[GGA-PBEsol] 1T-S₂Ta: density of states N(E) averaged over approximately EF ± 0.2 eV = 0.462 states/eV per atom, mean Fermi speed = 5.651 10⁵ m/s
[GGA-PBE] Si₄TaTi₃ [Pmmm], -0.8% (001) biaxial strain: density of states N(E) averaged over approximately EF ± 0.2 eV = 0.609 states/eV per atom, strain energy = 1.235 meV/atom, mean biaxial stress (tension positive) = -1.326 GPa
[r²SCAN] CoFe₂Ni₅ [Pmmm], -2.4% (100) biaxial strain: density of states N(E) averaged over approximately EF ± 0.2 eV = 0.404 states/eV per atom, electron spin polarization in an energy window around EF = -39.13 %, maximum local spin moment = 3.051 Bohr magnetons
[r²SCAN] AgAl₂Ti [P6̄m2]: density of states N(E) averaged over approximately EF ± 0.2 eV = 0.445 states/eV per atom, mean Fermi speed = 3.988 10⁵ m/s
[r²SCAN] Ca₂O₆TaTi [P4/mmm], under 12 GPa: density of states N(E) averaged over approximately EF ± 0.2 eV = 0.185 states/eV per atom
[GGA-PBEsol] Ni₂PtRuSi₄ [Pm]: density of states N(E) averaged over approximately EF ± 0.2 eV = 0.356 states/eV per atom
[r²SCAN] CoRu [R3̄m] (remark: not the ground state): density of states N(E) averaged over approximately EF ± 0.2 eV = 1.248 states/eV per atom, mean Fermi speed = 4.099 10⁵ m/s, electron spin polarization in an energy window around EF = -11.77 %, maximum local spin moment = 1.871 Bohr magnetons
[GGA-PBE] HfMo₃N₄ [P3̄m1], -4.5% (0001) biaxial strain: density of states N(E) averaged over approximately EF ± 0.2 eV = 0.347 states/eV per atom, strain energy = 89.01 meV/atom, mean biaxial stress (tension positive) = -32.34 GPa
[GGA-PBEsol] Ge4SiC3 [P3m1]: density of states N(E) averaged over approximately EF ± 0.2 eV = 0.218 states/eV per atom
[GGA-PBEsol] IrSi [Pm3̄m]: density of states N(E) averaged over approximately EF ± 0.2 eV = 1.135 states/eV per atom
[DFT-LDA] Ge5Si2C [P3m1] (remark: doubtful): density of states N(E) averaged over approximately EF ± 0.2 eV = 0.067 states/eV per atom
[GGA-PBE] Bi₂Ni₃Sn₂ [Cm], uniaxially strained by +3% along [100], zero transverse strain: density of states N(E) averaged over approximately EF ± 0.2 eV = 0.542 states/eV per atom, strain energy = 7.383 meV/atom, uniaxial normal stress (compression negative) = 3.519 GPa